Computed values

crystal  space group  lab value  functional  result
Mg$_5$CdP$_2$N$_2$  #123  -  HSE06  calculated direct gap E$_g$^dir 1.99 eV
RaSr2Cl6  Immm  -  r2SCAN0  calculated direct gap E$_g$^dir 7.66 eV; volumetric mass density 3.70 g/cm^3; formation energy with respect to competing phases 16 meV per atom
MnMo$_2$O$_4$  #46  -  r2SCAN  calculated direct gap E$_g$^dir 0.95 eV
Li$_2$Al$_2$SeSCl$_4$  #5  -  HSE06  calculated direct gap E$_g$^dir 5.48 eV
beryllium carbonate  #9  -  HSE06  calculated direct gap E$_g$^dir 7.98 eV; volumetric mass density 2.12 g/cm^3
NaAg(CN)2  C2/c  -  HSE06  calculated direct gap E$_g$^dir 4.23 eV; volumetric mass density 2.72 g/cm^3; formation energy with respect to competing phases 231 meV per atom
kesterite Na$_2$ZnSnS$_4$  -  band gap 3.1 eV (tetragonal)  HSE06  calculated direct gap E$_g$^dir 3.13 eV
Sr$_2$OI$_2$  #72  -  HSE06  calculated direct gap E$_g$^dir 4.50 eV
Nb$_3$Sb$_2$Te$_5$  #217  -  PBE  calculated direct gap E$_g$^dir 1.03 eV
NaAl(CO$_3$)$_2$  #148  -  HSE06  calculated direct gap E$_g$^dir 7.54 eV; volumetric mass density 2.86 g/cm^3; formation energy with respect to competing phases -79 meV per atom
CaGaGeH  #156  -  r2SCANh  calculated direct gap E$_g$^dir 1.89 eV; volumetric mass density 4.37 g/cm^3; formation energy with respect to competing phases -24 meV per atom
corundum-type indium oxide  -  density 7.31 g/cm³ (rhombohedral); In2O3 (Ia-3): optical gap 3.7 eV  HSE06  calculated direct gap E$_g$^dir 2.78 eV; volumetric mass density 7.27 g/cm^3; formation energy with respect to competing phases 26 meV per atom
K2Ge4Se9  P1  -  HSE06  calculated direct gap E$_g$^dir 2.07 eV
AuSBr7  Cm  -  HSE06  calculated direct gap E$_g$^dir 1.62 eV
Bi3SbI2Br2  Cm  -  HSE06  calculated direct gap E$_g$^dir 1.08 eV
monoclinic BePdBr₄  C2/c, No. 15  -  HSE06+D3  calculated direct gap E$_g$^dir 2.53 eV; volumetric mass density 4.72 g/cm^3